Simulation summary

Compound, Symmetry, System, Theory, Energy of formation [eV per atom]
YScSi2O7, C2/c, "C2 site ordering, fraction of unlike pairs = 33%", SevenNet-0 (machine-learned potential), -3.22